Calculated properties

elementary step CHNH₂* + * → NH₂* + CH* on tetragonal MoSi₂(112) with Si termination / optB88-vdW//rev-vdW-DF2 (remark: the same calculation in rev-vdW-DF2 missed its lab check; the surface itself rearranges) / activation barrier from the adsorbed reactant 0.56 eV
decomposition of surface-bound MoOCl₄ to surface-bound MoCl₄ and oxygen adatom on Mo(110) / r²SCAN+rVV10//rev-vdW-DF2 (remark: the same calculation in rev-vdW-DF2 missed its lab check; the saddle has no imaginary mode on a rigid slab; it probably has a faster way to split; further bonds break past the saddle) / activation barrier from the adsorbed reactant 0.18 eV / energy of the transition state relative to the gas-phase reactant -6.61 eV
detachment of acac from SiH in SiHOC(CH₃)(CHC(CH₃)(O))* on Ir(111), with both fragments remaining adsorbed, acac: acetylacetonate / RPBE//rev-vdW-DF2 / activation barrier from the adsorbed reactant 0.63 eV
reaction Rh(EtCp)* → Rh(cyclo[C(CHCH3)CHCHCHCH])* + H* on Rh(111) precovered with 4.0 N per nm², slab area 1.01 × 10⁻¹⁴ cm² per cell / RPBE//rev-vdW-DF2 / activation barrier from the adsorbed reactant 1.42 eV / reverse activation barrier from the separately adsorbed products 0.61 eV
decomposition of adsorbed Ti(NH₂)I to adsorbed TiI and adsorbed NH₂ on N/Ti-terminated TiN(100) / rev-vdW-DF2 (remark: this method missed its lab check) / activation barrier from the adsorbed reactant 1.98 eV
the reaction star-C4* → CCC* + C* on Ru(0001), star-C4: three bare carbon atoms around a fourth / rev-vdW-DF2 (remark: this method missed its lab check) / activation barrier from the adsorbed reactant 0.69 eV
elementary step SiClCH₂CHCH₂* → CH₂CHCH₂* + SiCl* on Ni-terminated δ-phase Ni₂Si(100) (b < a < c setting) / RPBE//rev-vdW-DF2 (remark: the surface itself rearranges) / activation barrier from the adsorbed reactant 0.63 eV
surface reaction C₂H₂_ads → CHC_ads + H_ads on Ti₅Si₃(0001), Si/Ti termination / RPBE//rev-vdW-DF2 (remark: its magnetic state may differ from rev-vdW-DF2's; the program warned about an electronic state; the barrier may be too low, as DFT didn't follow the whole path) / activation barrier from the adsorbed reactant 1.12 eV
breakdown of CCCC already adsorbed on Al/Co-terminated CoAl(110) into CCC* and adsorbed C / rev-vdW-DF2 (remark: this method missed its lab check) / activation barrier from the adsorbed reactant 1.55 eV
*SiH₂F₂ → *SiHF₂ + *H on NiSi₂(111) (Si-terminated) / optB88-vdW//rev-vdW-DF2 (remark: the same calculation in rev-vdW-DF2 missed its lab check) / activation barrier from the adsorbed reactant 0.61 eV / energy of the transition state relative to the gas-phase reactant 0.33 eV
*Al(CH₃O)I → *Al(CH₃O) + *I on Al₃Ta(110) (Al-terminated) / r²SCAN+rVV10//rev-vdW-DF2 (remark: the same calculation in rev-vdW-DF2 missed its lab check; the surface itself rearranges) / activation barrier from the adsorbed reactant 1.02 eV
*Al(C₂H₅)₂Cl → *Al(C₂H₅)₂ + *Cl on Al₃Ti(110) (Al-terminated) / optB88-vdW//rev-vdW-DF2 (remark: the same calculation in rev-vdW-DF2 missed its lab check; only an estimate, as no saddle converged) / activation barrier from the adsorbed reactant 0.04 eV / energy of the transition state relative to the gas-phase reactant -1.25 eV
the reaction Pt(MeCp)(CH2)(CH3)2* → Pt(MeCp)(CH3)2* + CH2* on Si-terminated PtSi(011) (axes b < a < c) / RPBE//rev-vdW-DF2 (remark: the barrier may be far too high, as the path may not begin at the reactant's lowest pose) / activation barrier from the adsorbed reactant 0.99 eV
the reaction SiHCH3* → SiCH3* + H* on Si-terminated C49-TiSi2(021) (axes a < c < b) / r²SCAN+rVV10//rev-vdW-DF2 (remark: the same calculation in rev-vdW-DF2 missed its lab check) / activation barrier from the adsorbed reactant 0.37 eV